Calculated properties

Compound  Case  Theory  Remark  ²H NMR quadrupolar coupling parameter C_Q [MHz]  Asymmetry ηQ of the quadrupole coupling tensor
amorphous Ga₂O₃ (a-Ga₂O₃)  H atom (neighbours Ga at 1.55 Å (which has 3 O); nearest O at 2.28 and 2.62 Å) at interstitial H (charge -1; as H on metal; nearest metals Ga at 1.6 Å, Ga at 2.4 Å, Ga at 2.6 Å, Ga at 2.9 Å and Ga at 2.9 Å)  LAK on r2SCAN geometries  such values missed their lab check, which had only other elements; a learned potential made the glass; the structure isn't a minimum in HSE06; usually not the lowest form at this charge  0.082  0.09
amorphous InGaZnO₄ (a-InGaZnO₄)  H atom (neighbours Ga at 1.90 Å (which has 4 O), In at 1.97 Å (5 O); nearest O at 2.48 and 2.61 Å) at an O vacancy holding one H (charge +1; as H on metal; the missing O was bonded to 1 In and 2 Ga; nearest metals Ga at 1.9 Å, Ga at 2.1 Å, In at 2.3 Å, Zn at 2.8 Å and Zn at 3.1 Å)  HSE06 on r2SCAN geometries  such values missed their lab check, which had only other elements; a learned potential made the glass; includes a lasting rearrangement of the glass  0.047  0.20
amorphous 1:2:1 indium-gallium-zinc oxide  H atom (neighbours In at 1.88 Å (which has 4 O), In at 2.08 Å (5 O); nearest O at 2.77 and 2.81 Å) at an O vacancy holding one H (charge +1; as H on metal; the missing O was bonded to 2 In and 1 Ga; nearest metals In at 2.0 Å, In at 2.1 Å, Ga at 3.0 Å, In at 3.3 Å and Zn at 3.3 Å)  r2SCAN meta-GGA  such values missed their lab check, which had only other elements; a learned potential made the glass  0.058  0.09
amorphous In-Ga oxide (In:Ga = 1:1)  H atom (neighbours In at 1.83 Å (which has 5 O); nearest O at 2.53 and 2.68 Å) at interstitial H (charge -1; as H on metal; nearest metals In at 1.8 Å, Ga at 2.3 Å, Ga at 2.9 Å, In at 3.0 Å and Ga at 3.2 Å)  HSE06 on r2SCAN geometries  such values missed their lab check, which had only other elements; a learned potential made the glass; usually not the lowest form at this charge  0.043  0.17
In-Ga-O in the amorphous phase (In:Ga at. ratio 1:5)  H atom (of a hydroxyl; nearest O at 0.973 and 2.01 Å; its O has Ga at 1.98 Å (which has 5 O), Ga at 2.24 Å (5 O), In at 2.27 Å (6 O)) at interstitial H (charge -1; as a hydroxyl; nearest metals Ga at 2.5 Å, In at 2.5 Å, Ga at 2.5 Å, Ga at 2.8 Å and In at 2.9 Å)  HSE06 on r2SCAN geometries  such values missed their lab check, which had only other elements; a learned potential made the glass; metals trap two of the electrons, and in HSE06 such forms are almost never as stable as charge +1  0.268  0.04
amorphous 2:1:3 indium-gallium-zinc oxide  H atom (of a hydroxyl; nearest O at 1.019 and 1.54 Å; its O has Zn at 2.03 Å (which has 4 O), In at 2.16 Å (5 O), In at 2.41 Å (6 O)) at interstitial H (charge +1; as a hydroxyl; nearest metals Zn at 2.4 Å, Zn at 2.4 Å, In at 2.7 Å, In at 2.8 Å and In at 2.8 Å)  r2SCAN meta-GGA  such values missed their lab check, which had only other elements; a learned potential made the glass  0.151  0.08
amorphous In₂O₃ (a-In₂O₃)  H atom (of a hydroxyl; nearest O at 0.972 and 2.46 Å; its O has In at 2.24 Å (which has 5 O), In at 2.31 Å (6 O), In at 2.44 Å (5 O)) at interstitial H (charge -1; as a hydroxyl; nearest metals In at 2.6 Å, In at 2.7 Å, In at 2.7 Å, In at 3.2 Å and In at 3.2 Å)  HSE06 on r2SCAN geometries  such values missed their lab check, which had only other elements; a learned potential made the glass; it may ionize in a larger cell; metals trap two of the electrons, and in HSE06 such forms are almost never as stable as charge +1; includes a lasting rearrangement of the glass  0.285  0.03
amorphous In-Zn oxide (In:Zn = 1:2)  H atom (of a hydroxyl; nearest O at 0.992 and 1.70 Å; its O has In at 2.11 Å (which has 4 O), In at 2.18 Å (6 O)) at an O vacancy holding two H (charge +2; as one H on metal and a hydroxyl; the missing O was bonded to 2 In and 2 Zn; nearest metals Zn at 1.9 Å, In at 2.0 Å, In at 2.3 Å, Zn at 3.0 Å and Zn at 3.5 Å)  HSE06 on r2SCAN geometries  such values missed their lab check, which had only other elements; a learned potential made the glass  0.212  0.07
amorphous In-Ga-Zn oxide (In:Ga:Zn = 3:1:1)  H atom (of a hydroxyl; nearest O at 0.972 and 2.05 Å; its O has In at 2.18 Å (which has 6 O), In at 2.30 Å (6 O), In at 2.42 Å (5 O)) at interstitial H (charge -1; as a hydroxyl; nearest metals In at 2.7 Å, In at 2.8 Å, In at 2.9 Å, In at 3.0 Å and Zn at 3.1 Å)  r2SCAN meta-GGA  such values missed their lab check, which had only other elements; a learned potential made the glass; metals trap two of the electrons, and in HSE06 such forms are almost never as stable as charge +1; includes a lasting rearrangement of the glass  0.275  0.03
amorphous In-Ga-Zn oxide (In:Ga:Zn = 4:2:3)  H atom (neighbours Zn at 1.63 Å (which has 3 O), In at 1.92 Å (5 O), In at 2.40 Å (5 O); nearest O at 2.30 and 2.65 Å) at interstitial H (charge -1; as H on metal; nearest metals Zn at 1.6 Å, In at 1.9 Å, In at 2.4 Å, In at 3.1 Å and In at 3.2 Å)  LAK on r2SCAN geometries  such values missed their lab check, which had only other elements; a learned potential made the glass; usually not the lowest form at this charge; includes a lasting rearrangement of the glass  0.076  0.30
Ga-Zn-O in the amorphous phase (Ga:Zn at. ratio 5:1)  H atom (of a hydroxyl; nearest O at 0.969 and 2.11 Å; its O has Zn at 1.98 Å (which has 5 O), Ga at 2.11 Å (5 O), Ga at 2.18 Å (5 O)) at interstitial H (charge +1; as a hydroxyl; nearest metals Ga at 2.4 Å, Zn at 2.4 Å, Ga at 2.6 Å, Ga at 3.1 Å and Ga at 3.2 Å)  LAK on r2SCAN geometries  such values missed their lab check, which had only other elements; a learned potential made the glass  0.287  0.04
Ga-Zn-O in the amorphous phase (Ga:Zn at. ratio 1:2)  H atom (neighbours Zn at 1.60 Å (which has 3 O), Zn at 1.76 Å (3 O); nearest O at 2.60 and 2.72 Å) at interstitial H (charge -1; as H on metal; nearest metals Zn at 1.6 Å, Zn at 1.8 Å, Zn at 2.8 Å, Zn at 3.2 Å and Ga at 3.3 Å)  r2SCAN meta-GGA  such values missed their lab check, which had only other elements; a learned potential made the glass; usually not the lowest form at this charge; includes a lasting rearrangement of the glass  0.058  0.54
amorphous 2:1:1 indium-gallium-zinc oxide  H atom (neighbours In at 1.91 Å (which has 5 O), In at 2.14 Å (5 O), In at 2.41 Å (5 O); nearest O at 2.61 and 2.79 Å) at an O vacancy holding two H (charge 0; as two H on metals; the missing O was bonded to 3 In and 1 Zn; nearest metals In at 2.0 Å, In at 2.2 Å, In at 2.3 Å, Zn at 3.1 Å and Ga at 3.6 Å)  LAK on r2SCAN geometries  such values missed their lab check, which had only other elements; a learned potential made the glass  0.027  0.77
amorphous 1:4:1 indium-gallium-zinc oxide  H atom (neighbours Ga at 1.62 Å (which has 3 O), Ga at 2.15 Å (2 O); nearest O at 2.58 and 2.76 Å) at an O vacancy holding one H (charge -1; as H on metal; the missing O was bonded to 3 Ga; nearest metals Ga at 1.8 Å, Ga at 2.2 Å, Ga at 2.4 Å, Ga at 2.8 Å and Zn at 3.2 Å)  HSE06 on r2SCAN geometries  such values missed their lab check, which had only other elements; a learned potential made the glass; it may ionize in a larger cell; metals trap two of the electrons, and in HSE06 such forms are almost never as stable as charge +1  0.060  0.28
In-Zn-O in the amorphous phase (In:Zn at. ratio 1:1)  H atom (neighbours Zn at 1.69 Å (which has 3 O), Zn at 1.84 Å (4 O), In at 2.20 Å (5 O); nearest O at 2.67 and 2.69 Å) at interstitial H (charge -1; as H on metal; nearest metals Zn at 1.7 Å, Zn at 1.8 Å, In at 2.2 Å, Zn at 3.3 Å and Zn at 3.3 Å)  LAK on r2SCAN geometries  such values missed their lab check, which had only other elements; a learned potential made the glass; usually not the lowest form at this charge; includes a lasting rearrangement of the glass  0.049  0.59
amorphous In-Ga-Zn oxide (In:Ga:Zn = 10:1:1)  H atom (neighbours In at 1.84 Å (which has 4 O), In at 1.99 Å (4 O); nearest O at 2.79 and 2.84 Å) at an O vacancy holding one H (charge +1; as H on metal; the missing O was bonded to 3 In and 1 Zn; nearest metals In at 2.1 Å, In at 2.2 Å, Zn at 2.4 Å, In at 2.8 Å and In at 3.4 Å)  HSE06 on r2SCAN geometries  such values missed their lab check, which had only other elements; a learned potential made the glass  0.058  0.20
amorphous In-Ga-Zn oxide (In:Ga:Zn = 5:1:3)  H atom (of a hydroxyl; nearest O at 0.982 and 1.88 Å; its O has In at 2.20 Å (which has 6 O), In at 2.29 Å (5 O)) at interstitial H (charge -1; as a hydroxyl; nearest metals In at 2.5 Å, In at 2.6 Å, In at 2.6 Å, In at 2.7 Å and Zn at 3.4 Å)  LAK on r2SCAN geometries  such values missed their lab check, which had only other elements; a learned potential made the glass; it may ionize in a larger cell; metals trap two of the electrons, and in HSE06 such forms are almost never as stable as charge +1; includes a lasting rearrangement of the glass  0.240  0.09
In-Zn-O in the amorphous phase (In:Zn at. ratio 2:1)  H atom (of a hydroxyl; nearest O at 0.984 and 1.92 Å; its O has In at 2.16 Å (which has 6 O), In at 2.30 Å (6 O)) at interstitial H (charge -1; as a hydroxyl; nearest metals Zn at 2.2 Å, In at 2.6 Å, Zn at 2.9 Å, In at 3.1 Å and In at 3.1 Å)  LAK on r2SCAN geometries  such values missed their lab check, which had only other elements; a learned potential made the glass; the structure isn't a minimum in HSE06; it may ionize in a larger cell; metals trap two of the electrons, and in HSE06 such forms are almost never as stable as charge +1; includes a lasting rearrangement of the glass  0.236  0.07
In-Ga-O in the amorphous phase (In:Ga at. ratio 1:2)  H atom (neighbours In at 1.77 Å (which has 4 O), Ga at 1.94 Å (4 O); nearest O at 2.34 and 2.50 Å) at interstitial H (charge -1; as H on metal; nearest metals In at 1.8 Å, Ga at 1.9 Å, Ga at 3.2 Å, In at 3.3 Å and Ga at 3.7 Å)  r2SCAN meta-GGA  such values missed their lab check, which had only other elements; a learned potential made the glass; usually not the lowest form at this charge  0.076  0.07
amorphous 5:1:6 indium-gallium-zinc oxide  H atom (neighbours Ga at 1.67 Å (which has 3 O), In at 1.83 Å (5 O); nearest O at 2.29 and 2.63 Å) at an O vacancy holding one H (charge -1; as H on metal; the missing O was bonded to 1 In, 1 Ga and 2 Zn; nearest metals Zn at 1.9 Å, Ga at 1.9 Å, In at 2.2 Å, Zn at 2.3 Å and Zn at 3.4 Å)  LAK on r2SCAN geometries  such values missed their lab check, which had only other elements; a learned potential made the glass; it may ionize in a larger cell; metals trap two of the electrons, and in HSE06 such forms are almost never as stable as charge +1  0.089  0.19
amorphous 3:1:2 indium-gallium-zinc oxide  H atom (neighbours In at 1.84 Å (which has 4 O), In at 2.04 Å (5 O); nearest O at 2.76 and 2.77 Å) at an O vacancy holding two H (charge +2; as one H on metal and a hydroxyl; the missing O was bonded to 2 In, 1 Ga and 1 Zn; nearest metals In at 2.0 Å, In at 2.2 Å, Ga at 2.2 Å, Zn at 2.9 Å and Ga at 3.4 Å)  HSE06 on r2SCAN geometries  such values missed their lab check, which had only other elements; a learned potential made the glass  0.056  0.18
amorphous 2:2:1 indium-gallium-zinc oxide  H atom (of a hydroxyl; nearest O at 0.970 and 2.11 Å; its O has Zn at 2.04 Å (which has 5 O), In at 2.23 Å (6 O), In at 2.38 Å (7 O)) at interstitial H (charge +1; as a hydroxyl; nearest metals In at 2.5 Å, In at 2.7 Å, In at 2.7 Å, In at 2.7 Å and Zn at 2.7 Å)  r2SCAN meta-GGA  such values missed their lab check, which had only other elements; a learned potential made the glass; includes a lasting rearrangement of the glass  0.278  0.05
In-Zn-O in the amorphous phase (In:Zn at. ratio 1:3)  H atom (of a hydroxyl; nearest O at 0.993 and 1.64 Å; its O has Zn at 2.02 Å (which has 4 O), In at 2.23 Å (6 O), In at 2.50 Å (6 O)) at interstitial H (charge +1; as a hydroxyl; nearest metals Zn at 2.1 Å, Zn at 2.4 Å, In at 2.6 Å, In at 2.7 Å and Zn at 2.7 Å)  r2SCAN meta-GGA  such values missed their lab check, which had only other elements; a learned potential made the glass; includes a lasting rearrangement of the glass  0.201  0.04
amorphous 2:1:2 indium-gallium-zinc oxide  H atom (of a hydroxyl; nearest O at 0.979 and 1.97 Å; its O has Zn at 1.93 Å (which has 4 O), Zn at 2.07 Å (4 O), In at 2.43 Å (5 O)) at interstitial H (charge +1; as a hydroxyl; nearest metals Zn at 2.4 Å, Zn at 2.5 Å, In at 2.8 Å, Ga at 3.0 Å and In at 3.1 Å)  r2SCAN meta-GGA  such values missed their lab check, which had only other elements; a learned potential made the glass  0.256  0.07
amorphous 4:1:1 indium-gallium-zinc oxide  H atom (of a hydroxyl; nearest O at 0.992 and 1.68 Å; its O has Ga at 1.99 Å (which has 5 O), In at 2.23 Å (6 O)) at interstitial H (charge -1; as a hydroxyl; nearest metals Ga at 2.5 Å, In at 2.6 Å, In at 2.7 Å, Ga at 2.8 Å and In at 3.1 Å)  LAK on r2SCAN geometries  such values missed their lab check, which had only other elements; a learned potential made the glass; metals trap two of the electrons, and in HSE06 such forms are almost never as stable as charge +1; includes a lasting rearrangement of the glass  0.205  0.04
amorphous 1:3:6 indium-gallium-zinc oxide  H atom (neighbours Ga at 1.60 Å (which has 3 O), Zn at 1.91 Å (3 O); nearest O at 2.45 and 2.60 Å) at interstitial H (charge -1; as H on metal; nearest metals Ga at 1.6 Å, Zn at 1.9 Å, Zn at 2.6 Å, Ga at 2.7 Å and Ga at 3.1 Å)  r2SCAN meta-GGA  such values missed their lab check, which had only other elements; a learned potential made the glass; usually not the lowest form at this charge  0.074  0.05
amorphous 1:1:4 indium-gallium-zinc oxide  H atom (neighbours Ga at 1.84 Å (which has 3 O), Ga at 1.87 Å (3 O), Zn at 2.01 Å (4 O); nearest O at 2.80 and 2.80 Å) at an O vacancy holding one H (charge +1; as H on metal; the missing O was bonded to 2 Ga and 1 Zn; nearest metals Zn at 1.9 Å, Ga at 1.9 Å, Ga at 1.9 Å, Ga at 3.2 Å and Ga at 3.4 Å)  r2SCAN meta-GGA  such values missed their lab check, which had only other elements; a learned potential made the glass  -0.036  0.79